Compound; System; Method; Remark; Result
In-Ga-Zn oxide (amorphous, 1:3:2 metal atomic ratio); "O vacancy (charge +1; the missing O was bonded to 1 In, 1 Ga and 1 Zn; nearest metals Ga at 1.7 Å, Zn at 2.0 Å, In at 2.5 Å, Ga at 3.1 Å and In at 3.5 Å)"; r²SCAN; "not checked against measurements; a learned potential made the glass; this form is never the stable one in HSE06"; "standard deviation of the whole ESR pattern from In, Ga and H hyperfine splittings 61.2 mT; standard deviation of the whole ESR pattern from In, Ga and H hyperfine splittings (without the nucleus that adds most) 5.8 mT; participation ratio of the spin (as a share of a cell of about 170 atoms) 0.043"
amorphous Ga-Zn oxide (Ga:Zn = 2:1); "Ga atom (neighbours O at 1.86, 1.89, 1.91, 1.91 and 2.29 Å; nearest metal Ga at 2.83 Å; 4.52 Å from the defect) at an O vacancy (charge +1; the missing O was bonded to 2 Ga and 1 Zn; nearest metals Zn at 1.9 Å, Ga at 1.9 Å, Ga at 2.5 Å, Ga at 3.1 Å and Ga at 3.2 Å)"; HSE06 on r²SCAN geometries; "a learned potential made the glass; this form is never the stable one in HSE06"; "net s spin on the atom (in its PAW sphere) 0.002 electrons; net p spin on the atom (in its PAW sphere) 0.002 electrons; net d spin on the atom (in its PAW sphere) 0.001 electrons"
In-Ga-Zn oxide (amorphous, 2:1:2 metal atomic ratio); Zn atom (bonded to 5 O at 2.00 to 2.33 Å), melt-quench model no. 4, without defects; HSE06 on r²SCAN geometries; "such values missed their lab check; a learned potential made the glass"; quadrupole coupling C_Q of ⁶⁷Zn -19.3 MHz
gaseous WBr⁺; cation of: tungsten monobromide; ωB97M-V//ωB97X-D3(BJ); -; ground-state spin multiplicity 5